Simulation summary

Cd3ZnS4 (space group No. 6), at the lattice parameters of Cd3ZnSe4
functional: DFT-PBEsol
directionally averaged hole effective mass (harmonic mean): 0.331 m₀

WSe3 (space group No. 130)
functional: PBE+D3(BJ)
directionally averaged hole effective mass (harmonic mean): 0.629 m₀
relative energy vs. the P-421m polymorph: -153.6 meV per atom

SnGeSe2 (space group No. 36)
functional: SCAN
directionally averaged hole effective mass (harmonic mean): 0.299 m₀

W2SeTe3 (space group P-3m1)
functional: DFT-r2SCAN
directionally averaged hole effective mass (harmonic mean): 0.649 m₀

K3NbO8 (space group No. 121)
functional: DFT-PBE
remark: doubtful
directionally averaged hole effective mass (harmonic mean): 4.176 m₀

Na6S5O (space group No. 157), +3.6% (0001) biaxial strain
functional: PBE+D3(BJ)
remark: doubtful
directionally averaged hole effective mass (harmonic mean): 2.505 m₀

Li2TaNbO6 (space group No. 146), +4.5% shear, axes [1-100] and [11-20]
functional: GLLB-SC
directionally averaged hole effective mass (harmonic mean): 2.404 m₀

Zn7S4Se3 (space group No. 160), R3m ordering, 29% unlike pairs
functional: DFT-PBE
directionally averaged hole effective mass (harmonic mean): 0.360 m₀

GeSiN2O (space group Cc), -2% uniaxial strain along [010]
functional: BLYP
directionally averaged hole effective mass (harmonic mean): 1.832 m₀
E_strain: 2.709 meV per atom
uniaxial stress σ (positive in tension): -3.072 GPa

Ca2SbPO6 (space group No. 225)
functional: DFT-PBE
directionally averaged hole effective mass (harmonic mean): 0.808 m₀

GeHf2N4 (space group No. 6)
functional: optB88-vdW
remark: doubtful
directionally averaged hole effective mass (harmonic mean): 1.771 m₀

MgCd3S2Se2 (space group No. 38), +2.4% biaxial strain in (010), no Poisson relaxation
functional: revPBE+D3(BJ)
directionally averaged hole effective mass (harmonic mean): 0.328 m₀

TaNbO5 (space group No. 6), +1.6% biaxial strain in (001), no Poisson relaxation
functional: DFT-PBEsol
remark: doubtful
directionally averaged hole effective mass (harmonic mean): 2.189 m₀

cubic HfO2, under 9 GPa
functional: DFT-PBE
directionally averaged hole effective mass (harmonic mean): 0.730 m₀

rhodochrosite (MnCO3) (space group R-3c)
functional: DFT-PBEsol
remark: doubtful
directionally averaged hole effective mass (harmonic mean): 3.152 m₀

cubic perovskite CaTiO3
functional: rSCAN
directionally averaged hole effective mass (harmonic mean): 1.165 m₀

BHfN2Cl (space group No. 119)
functional: DFT-r2SCAN
directionally averaged hole effective mass (harmonic mean): 1.029 m₀

Mg3S2Se (space group Cm)
functional: DFT-PBEsol
remark: doubtful
directionally averaged hole effective mass (harmonic mean): 0.767 m₀

α-LiGaO2 (space group R-3m), +2.4% uniaxial strain along [11-20]
functional: PBEsol+D3(BJ)
directionally averaged hole effective mass (harmonic mean): 1.541 m₀
E_strain: 4.802 meV per atom
uniaxial stress σ (positive in tension): 7.149 GPa

NaLi3C2O6 (space group No. 12), under 4 GPa
functional: PBE+D3
remark: doubtful
directionally averaged hole effective mass (harmonic mean): 2.690 m₀

Ta2O5 (space group Cmmm), +1% biaxial strain in the (001) plane
functional: AM05
directionally averaged hole effective mass (harmonic mean): 2.216 m₀
E_strain: 4.405 meV per atom
average in-plane stress (tensile positive): 5.564 GPa

Sc3InAl2N6 (space group C2), -1% uniaxial strain along [001]
functional: DFT-PBEsol
directionally averaged hole effective mass (harmonic mean): 0.530 m₀
E_strain: 1.322 meV per atom
uniaxial stress σ (positive in tension): -3.894 GPa

CsLiCrO4 (space group No. 216)
functional: DFT-PBEsol
remark: doubtful
directionally averaged hole effective mass (harmonic mean): 2.722 m₀

TiSiO4 (space group P2)
functional: WC
remark: doubtful
directionally averaged hole effective mass (harmonic mean): 2.157 m₀